Simulation summary

Crystal  Space group  System  Theory  Calculated smallest valence-to-conduction band gap at the same k-point [eV]
Sr2TaNO3  #63  -3.6% biaxial strain in the (010) plane, other dimensions held  HSE06  1.841
Bi2Sb2SSeTe4  #8  -  HSE06+D3(BJ)  0.822
Mg3BN3  #123  -1% uniaxial strain along [001]  HSE06  1.414
MgCd7Te8  P3m1  -  HSE06  1.752
CsPbBr3  #140  -  DD-r2SCANH  3.290
KAgO2  C2/c  +1.5% biaxial strain in the (001) plane  r2SCAN+D4  1.852
KLi3TiS4  #215  -  HSE06  4.201
TiSiO4  #65  at 15 GPa  HSE06  2.712